Simulation summary

formula; space group; case; method; average nearest-neighbor distance [Å]; film thickness measured between the outermost atomic centers [Å]; closest atom–atom distance [Å]
tellurium dioxide(010); P212121; film thickness 4.9 Å; PBEsol; 1.868; 4.309; 1.807
CrF3; R-3c; (10-10) surface, 5.7 Å film; PBEsol; 1.812; 6.064; 1.735
CdS2Se2Zn3(11-20); P3m1; film thickness 10.0 Å; PBE; 2.398; 9.107; 2.268
hexagonal sodium bismuthide(10-10); P63/mmc; film thickness 14.0 Å; PBEsol; 3.038; 12.25; 2.912